First-principles data

Within PBEsol, the neutral V(Al) defect (site 1 of 3) in AlInN2 (P3m1) (supercell size: 36 atoms) (remark: doubtful: the moment doesn't fit the electron count, so bands are partly filled on this k-mesh) is found to have a M_tot per cell of 2.411 Bohr magnetons and a maximum atom-resolved spin moment of 0.202 Bohr magnetons.
The neutral V(Se) defect (next to 3 Cr) in CrWSe4 (P-6m2) (supercell size: 24 atoms) was studied in LDA (remark: doubtful), where its M_tot per cell equals 4.069 Bohr magnetons and its maximum atom-resolved spin moment equals 1.553 Bohr magnetons.
The neutral V(Ge) defect in zinc-blende SiGe (supercell size: 54 atoms) was studied in r2SCAN+rVV10 (remark: doubtful), where its M_tot per cell equals 0.238 Bohr magnetons and its maximum atom-resolved spin moment equals 0.018 Bohr magnetons.
The neutral V(Mg) defect (site 2 of 2) in SnMg2SiN4 (I-4) (supercell size: 32 atoms) was studied in LDA, where its M_tot per cell equals 2 Bohr magnetons and its maximum atom-resolved spin moment equals 0.295 Bohr magnetons.
The Ru(Ti) defect in a sheet of TiBr3 (1 of 8 replaced) was studied in revPBE, where its M_tot per cell equals 5.999 Bohr magnetons and its maximum atom-resolved spin moment equals 0.795 Bohr magnetons.
Bi substituting for S in S (P3221) (1 in 27) was studied in PBE, where its M_tot per cell equals 0.999 Bohr magnetons and its maximum atom-resolved spin moment equals 0.383 Bohr magnetons.
A vanadium atom occupying a hafnium lattice site in Hf2N2S (P-3m1) (1 of 12 replaced) was studied in PBEsol (remark: doubtful: the moment doesn't fit the electron count, so bands are partly filled on this k-mesh), where its M_tot per cell equals 0.754 Bohr magnetons and its maximum atom-resolved spin moment equals 0.685 Bohr magnetons.
The neutral V(Sr) defect (site 3 of 3) in CdSr5O6 (Pmmm) (supercell size: 24 atoms) was studied in PBE, where its M_tot per cell equals 1.995 Bohr magnetons and its maximum atom-resolved spin moment equals 0.258 Bohr magnetons.
The O(N) defect (site 2 of 2) in beta-Si3N4 (P63/m) (1 of 16 replaced) was studied in PBE+D3 (remark: doubtful), where its M_tot per cell equals 0.110 Bohr magnetons and its maximum atom-resolved spin moment equals 0.005 Bohr magnetons.
The In(Pb) defect in TaPb2ScO6 (Amm2) (1 of 8 replaced) was studied in PBEsol, where its M_tot per cell equals 1 Bohr magnetons and its maximum atom-resolved spin moment equals 0.151 Bohr magnetons.
Within r²SCAN, Sb substituting for S (next to 4 Zn) in MgZnSSe (P3m1) (1 in 12) (remark: doubtful: the moment doesn't fit the electron count, so bands are partly filled on this k-mesh) is found to have a M_tot per cell of 0.778 Bohr magnetons and a maximum atom-resolved spin moment of 0.154 Bohr magnetons.
Within PBEsol, a neutral Ga vacancy (site 1 of 2) in AlGaN2 (P3m1) (32-atom cell) (remark: doubtful: the moment doesn't fit the electron count, so bands are partly filled on this k-mesh) is found to have a M_tot per cell of 2.817 Bohr magnetons and a maximum atom-resolved spin moment of 0.438 Bohr magnetons.
Within PBEsol, the neutral Pa(i) defect in PaBr4 (I41/amd) (supercell size: 30 atoms) is found to have a M_tot per cell of 11 Bohr magnetons and a maximum atom-resolved spin moment of 1.429 Bohr magnetons.
Within rSCAN, the neutral V(I) defect in a sheet of GeI2 (supercell size: 36 atoms) is found to have a M_tot per cell of 1 Bohr magnetons and a maximum atom-resolved spin moment of 0.056 Bohr magnetons.
A neutral Zn vacancy in Zn2SSe (C222) (under +0.75% of biaxial strain in the (110) plane ({100} on the underlying cubic axes), 32-atom cell) was studied in PBE (remark: doubtful: the moment doesn't fit the electron count, so bands are partly filled on this k-mesh), where its M_tot per cell equals 0.888 Bohr magnetons and its maximum atom-resolved spin moment equals 0.108 Bohr magnetons.
Cl substituting for Se in ZnAlInSe4 (I-4) (1 in 20) was studied in PBE (remark: doubtful: the moment doesn't fit the electron count, so bands are partly filled on this k-mesh), where its M_tot per cell equals 0.750 Bohr magnetons and its maximum atom-resolved spin moment equals 0.146 Bohr magnetons.
The In(Co) defect in ZnCoMg2O4 (Pmm2) (1 of 4 replaced) was studied in PBEsol (remark: doubtful: the moment doesn't fit the electron count, so bands are partly filled on this k-mesh), where its M_tot per cell equals 2.66 Bohr magnetons and its maximum atom-resolved spin moment equals 2.331 Bohr magnetons.
Within PBE, a neutral Li interstitial in rhombohedral FeF3 (R-3c) (under +1.5% of biaxial strain in the (0001) plane, 32-atom cell) (remark: doubtful) is found to have a M_tot per cell of 0.043 Bohr magnetons and a maximum atom-resolved spin moment of 3.798 Bohr magnetons.
A neutral Ge vacancy (site 1 of 2) in SnGe2SiO8 (Cmm2) (24-atom cell) was studied in PW91, where its M_tot per cell equals 3.915 Bohr magnetons and its maximum atom-resolved spin moment equals 0.424 Bohr magnetons.
Within LDA, Mo substituting for Nb in YNbO4 (P2/c) (1 in 4) is found to have a M_tot per cell of 1 Bohr magnetons and a maximum atom-resolved spin moment of 0.727 Bohr magnetons.
Within PBE, the H(O) defect (site 3 of 3) in TiO2 (C2221) (1 of 24 replaced) (remark: doubtful: the moment doesn't fit the electron count, so bands are partly filled on this k-mesh) is found to have a M_tot per cell of 0.882 Bohr magnetons and a maximum atom-resolved spin moment of 0.128 Bohr magnetons.
A neutral P vacancy (site 3 of 5) in Ga6P5As (P3m1) (48-atom cell) was studied in PBEsol (remark: doubtful: the moment doesn't fit the electron count, so bands are partly filled on this k-mesh), where its M_tot per cell equals 0.556 Bohr magnetons and its maximum atom-resolved spin moment equals 0.030 Bohr magnetons.
O substituting for F (2-fold site) in KNaMg2F6 (P4/mmm) (8.33% O) was studied in mBJ, where its M_tot per cell equals 1 Bohr magnetons and its maximum atom-resolved spin moment equals 0.861 Bohr magnetons.
The neutral V(Li) defect (14-fold site) in LiH2N (C2) (supercell size: 32 atoms) was studied in r²SCAN, where its M_tot per cell equals 1 Bohr magnetons and its maximum atom-resolved spin moment equals 0.210 Bohr magnetons.